Br1 I3 O4 Y4 [Cm, #8] | LDA (remark: doubtful: it includes the strain energy of another functional's geometry) | heat of formation -3.17 eV per atom
Cd4 Mg1 Se5 Te1 Zn1 [Cm, #8], -1% (001) biaxial strain | PBEsol | theoretical electronic band gap 0.63 eV
In4AlSb5 [I-4] | PET-OMat-S (machine-learned potential) | bulk modulus 39 GPa
Cu1 Ti4 Zn1 [P4/mmm, #123] | PET-OMat-S (machine-learned potential) (remark: without LO-TO splitting) | highest optical phonon frequency at Γ 275 1/cm
O2 S1 Sb2 [P21/m, #11] | r2SCAN+D4 | CBM effective mass 0.85 m_0
Nb1 O5 Sb1 [P4/n, #85] | RS-DDH | theoretical smallest direct gap 4.829 eV
V4 W1 Zr1 [F-43m, #216] | MACE-MPA-0 (machine-learned potential) | longitudinal sound speed in the polycrystalline material 5.631 km/s | transverse sound velocity vt of the polycrystalline aggregate 2.649 km/s | Debye temperature from elastic constants 357.5 K
ordered Sn0.125Ge0.75Si0.125 [P3m1, #156], at 1.5 GPa | GFN1-xTB (tight binding) | min. optical phonon freq. at Γ (imag. as negative) 28.87 1/cm
Co2 Ge1 In2 [P-3m1, #164] | r2SCAN | theoretical electronic band gap 0.00 eV
B3 N2 P1 [I-4m2, #119], at 20 GPa | PET-OMat-S (machine-learned potential) | atomic volume 7.2 Å3/atom
Ca2 Pd1 Se1 [R-3m, #166] | PBEsol | theoretical electronic band gap 0.34 eV
Al2 O3 [R3m, #160] | N12-SX | theoretical smallest direct gap 6.590 eV; vs experimental value: Al2 O3 (α, R-3c): band gap = 8.8 eV (direct)